Computed values

HfMoAl (Cmcm), (131) surface
functional: DFT (r2SCAN)
surface energy per unit area: 2.32 J m⁻²

C2N2Se (Cmce), (011) surface
functional: r²SCAN+rVV10
surface energy per unit area: 0.12 J m⁻²

Sc2Fe3Si (P6_3/mmc, No. 194), (10-10) surface plane
functional: DFT (r2SCAN)
surface energy per unit area: 2.04 J m⁻²

Ta2PtBe2 (P4/mbm, No. 127), (310) surface plane
functional: DFT (r2SCAN)
surface energy per unit area: 3.22 J m⁻²

ordered Sc0.5In0.5N (Pna2_1, No. 33), (100) surface plane
functional: DFT (r2SCAN)
surface energy per unit area: 1.53 J m⁻²

Mg16Sn8Ge8BiP31 (P1, No. 1), (11-1) surface plane
functional: DFT (r2SCAN)
surface energy per unit area: 0.76 J m⁻²

Ti2Co3Sn (P-3m1, No. 164), (11-22) surface plane
functional: DFT (r2SCAN)
surface energy per unit area: 2.36 J m⁻²

Ca3Zn3Ga8 (Immm, No. 71), (100) surface plane
functional: DFT (r2SCAN)
surface energy per unit area: 0.87 J m⁻²

Ba2GeSb2 (P2_1/c, No. 14), (110) surface plane
functional: r²SCAN+rVV10
surface energy per unit area: 0.58 J m⁻²

Nowotny–Juza lithium zinc nitride, (331) surface plane
functional: DFT (r2SCAN)
remark: may be polar
surface energy per unit area: 1.17 J m⁻²

Rb2Pb2Te3 (C2/c, No. 15), (010) surface plane
functional: r²SCAN+rVV10
surface energy per unit area: 0.27 J m⁻²

CdIn2GeN4 (I-42m), (102) surface
functional: r²SCAN+rVV10
surface energy per unit area: 1.83 J m⁻²

RuTaO4 (I4_1md, No. 109), (112) surface plane
functional: DFT (r2SCAN)
surface energy per unit area: 1.60 J m⁻²

tellurium pentoxide (P2_1, No. 4), (001) surface plane
functional: DFT (r2SCAN)
surface energy per unit area: 0.54 J m⁻²

La3Ge5 (Fdd2, No. 43), (001) surface plane
functional: DFT (r2SCAN)
surface energy per unit area: 0.79 J m⁻²

FePd15Se32 (P-1, No. 2), (-111) surface plane
functional: DFT (r2SCAN)
remark: perhaps lowered by a distortion
surface energy per unit area: 0.53 J m⁻²

D019 Zr3Al, (10-10) surface plane
functional: DFT (r2SCAN)
surface energy per unit area: 1.86 J m⁻²

Mg3RuO6 (R-3, No. 148), (11-23) surface plane
functional: DFT (r2SCAN)
surface energy per unit area: 1.13 J m⁻²

Sm2Co15Ga2 (R-3m, No. 166), (11-23) surface plane
functional: DFT (r2SCAN)
surface energy per unit area: 1.92 J m⁻²

Nb36CrSi23 (Pmm2, No. 25), (110) surface plane
functional: DFT (r2SCAN)
surface energy per unit area: 2.21 J m⁻²

PrNiSi2 (Cmcm), (111) surface, no spin
functional: DFT (PBEsol)
surface energy per unit area: 1.60 J m⁻²

Ba3SeO6 (R-3, No. 148), (11-20) surface plane
functional: DFT (r2SCAN)
surface energy per unit area: 0.62 J m⁻²

Th2In (I4/mcm), (321) surface
functional: r²SCAN+rVV10
surface energy per unit area: 1.42 J m⁻²

BaSr7Cu16Si8Se32 (I222, No. 23), (010) surface plane
functional: DFT (r2SCAN)
surface energy per unit area: 0.24 J m⁻²